Simulation summary

isolated Sb adatom at a close-packed step edge of Rh(100) / r²SCAN+rVV10 (remark: this method missed its lab check on barriers; the program warned about an electronic state; the slab's magnetism may be an artefact) / migration barrier on the upper terrace, by hopping 1.058 eV / step-edge diffusion barrier (hopping along the step's foot) 0.632 eV / energy barrier for an adatom at the upper step edge to hop down to the lower terrace 1.432 eV / ΔEES for the hopping mechanism, ETS(descent) − ETS(terrace) 0.459 eV / Ea for step descent by exchange (initial state at the upper step edge) 1.430 eV / Ehrlich–Schwoebel barrier for exchange (step-descent saddle energy minus terrace saddle energy) 0.457 eV